Within r²SCAN+U, Fe2V3O8 in Cmc21 is found to have a volumetric mass density of 4.74 g cm⁻³.
GaFeU in P$\bar{6}$2m was studied in r²SCAN, where its volumetric mass density equals 11.7 g cm⁻³.
TiLa$_3$O$_6$ in Cmc2$_1$ was studied in r²SCAN+U, where its volumetric mass density equals 5.76 g cm⁻³.
AlNi$_{14}$Mn in P4/mmm was studied in r²SCAN, where its volumetric mass density equals 8.67 g cm⁻³.
Within r²SCAN, Sc$_5$Ge$_4$ in Pnma is found to have a volumetric mass density of 4.80 g cm⁻³.
ordered BaZr$_{0.75}$Ti$_{0.25}$O$_3$ in I4mm was studied in r²SCAN, where its volumetric mass density equals 6.15 g cm⁻³.
NbRuSr$_2$O$_6$ in I4/m was studied in r²SCAN, where its volumetric mass density equals 6.15 g cm⁻³.
Within r²SCAN, GaYO$_3$ in R$\bar{3}$c is found to have a volumetric mass density of 6.26 g cm⁻³.
Y5Si3C in P63/mcm was studied in r²SCAN, where its volumetric mass density equals 4.49 g cm⁻³.
Within r²SCAN+U, FeBiSr$_2$O$_6$ in I4/m is found to have a volumetric mass density of 6.73 g cm⁻³.
Experiment gives PtNiF6 (LiSbF6 type, R-3) a density of 6.35 g/cm³ (powder). Within r²SCAN+U, PtNiF$_6$ in Fm$\bar{3}$m is found to have a volumetric mass density of 5.06 g cm⁻³.
BaAu2Sn2 in I4/mmm was studied in r²SCAN, where its volumetric mass density equals 9.52 g cm⁻³.
ZnN$_2$H$_4$Te in P2$_1$ was studied in r²SCAN+rVV10 (remark: elastically unstable), where its volumetric mass density equals 3.66 g cm⁻³.
Experimentally, S (Fddd) has a density of 2.06 g/cm³ (293 K). Within r²SCAN+rVV10, S in Cc (remark: elastically unstable) is found to have a volumetric mass density of 1.78 g cm⁻³.
Within r²SCAN+U, Mn3ReO6 in P1 is found to have a volumetric mass density of 6.75 g cm⁻³.
CeRh$_{2}$Ge$_{2}$ in I4/mmm was studied in r²SCAN, where its volumetric mass density equals 8.96 g cm⁻³.